Calculated properties

Compound; Symmetry; Case; Theory; Tensile surface stress averaged over directions [N/m]
La4AsS3; I4/mmm, no. 139; (100)-oriented surface, terminated by La4AsS3 over La4AsS3; r²SCAN+rVV10; 1.1